Computed values

Calculations on CsHf3ZrN5 (Pm) (no spin) with r2SCAN+rVV10 yield a calculated band-gap energy of 0.00 eV.
Calculations on the (101) surface of BaPdPb (Pnma) with r²SCAN yield an electron work function of 2.06 eV.
Calculations on CaPdAs (Pnma) with r²SCAN yield a mass density of 6.23 g/cm3, a signed distance to the hull of all other phases (positive above) of 13 meV atom⁻¹, an E_coh of 4.06 eV atom⁻¹ and a total DOS at the Fermi energy of 0.46 per eV per atom.
With r2SCAN+rVV10, we obtain for the (103) surface of CdZnSe2 (P-4m2) a specific surface energy of 0.30 J/m².
With r²SCAN, we obtain for Zn2Ti4N3 (P-3m1) a net magnetization of 0.00 Bohr magnetons per atom.
Calculations on the (110) surface of CsCl-type YTl (Pm-3m) with GGA-PBE yield an electron work function of 3.64 eV.
Calculations on 5-nm-thick Be-doped Ga20In16N36 with VASP (PBE+U) yield a trap energy measured from the top of the valence band of 0.8178 eV, an activation energy for electron capture of 0.112 eV and a log10 of the Shockley–Read–Hall lifetime of -9.23 s.
With r2SCAN+rVV10, we obtain for CaYCuI6 (C2) an average volume per atom of 41.2 Å³/atom.
Calculations on a H interstitial defect (H_i) in ThCu2Si2 (I4/mmm) with r²SCAN yield a binding energy of a single interstitial H atom of -0.83 eV, a lattice volume expansion due to a single hydrogen interstitial of 3.0 Å^3 and a M_tot(host cell + one H atom) − M_tot(host cell) of 0.00 μB.
With r2SCAN+rVV10, we obtain for Tl2SnCl4F2 (C2/m) an average volume per atom of 24.1 Å³/atom.
Calculations on RbSrCl3 (Pnma) with r2SCAN+rVV10 yield a mass density of 2.84 g/cm3, a signed distance to the hull of all other phases (positive above) of 33 meV atom⁻¹ and an E_coh of 4.00 eV atom⁻¹.
Calculations on four-coordinate vacancy next to Y in HfO2 (Δμ(O) = −4.5 eV) with HSE06 (remark: Fermi level 2 eV below the conduction edge) yield a formation energy of 2.57 eV.
With our DFT code (PBEsol), we obtain for Si: silicon with 1 Al added and 3 Si removed, in charge state +1, structure 13e17f an energy relative to the starting structure of 0.00 eV.
Calculations on U2Co6Al19 (C2/m) with r²SCAN (remark: the magnetic order is undecided) yield a net magnetization of 0.21 Bohr magnetons per atom.
Calculations on LaPdGe (Pmmn) with r²SCAN yield a signed distance to the hull of all other phases (positive above) of 7 meV atom⁻¹ and a total DOS at the Fermi energy of 0.51 per eV per atom.
Calculations on InAs–47% GaAs solid solution with 10^18.6 cm⁻³ Zn doping, grown at 700 °C (anion share 0.8) with HSE (33% exact exchange) defect energies with PBEsol corrections in mass action yield a log10 of the p-type carrier density in 1/cm³ of 18.60.
With VASP (RPBE), we obtain for the Pt3In/Ru(0001) system under conditions of 170 °C and 10000 Pa a minimum exchange energy with the second layer of 1.16 eV, an energy barrier for O + H of 0.84 eV, an E_act for OH + H of 0.64 eV and a log10 of the cleaning time in s of 0.24.
With r²SCAN, we obtain for BaAg2Cl4 (I422) an average volume per atom of 27.0 Å³/atom.
Calculations on PbBi2O6 (P-31m) with r²SCAN yield an electronic dielectric permittivity εel (r2SCAN meta-GGA) of 5.83.
With r2SCAN+rVV10, we obtain for a (100)-oriented surface of YO (Fm-3m) an electron work function of 3.71 eV.
Calculations on a (001)-oriented surface of KW2As2 (I4/mmm) with r²SCAN yield a specific surface energy of 0.33 J/m².
With PET-MAD (on structures that it relaxed, not DFT), we obtain for a (011)-oriented surface of La2Ni2Zn (Immm) an activation energy for dissociative chemisorption of NH3(g) (ML potential energies and geometries) of 0.00 eV and a ΔE‡(NH3* dissociation, MLIP//MLIP) of 0.34 eV.
When MgTiO3 (R-3) is measured, the band gap is 3.7 eV (geikielite). Calculations on geikielite (MgTiO3) (R-3) with HSE06 yield a calculated band-gap energy of 5.32 eV.
Calculations on RbCdBr3 (Pnma) with r2SCAN+rVV10 yield an average volume per atom of 30.8 Å³/atom.